[r²SCAN] amorphous InGaZnO4, Ga atom (bonded to 4 O; 2.71 Å from the defect) at an O vacancy (charge +2; the missing O was bonded to 1 In and 2 Ga; nearest metals In at 2.1 Å, Ga at 2.6 Å, Ga at 2.7 Å, Ga at 2.8 Å and Zn at 3.0 Å) (remark: not checked against measurements; a learned potential made the glass; includes a lasting rearrangement of the glass; without the cell's charged background, about 0.2 eV higher per unit of positive charge; with the core hole its sign may differ): initial-state chemical shift of the Ga 1s binding energy from its mean in the defect-free film = 0.18 eV, initial-state contribution to the Ga 1s binding energy shift, referenced to the same atom with no defect present = -0.28 eV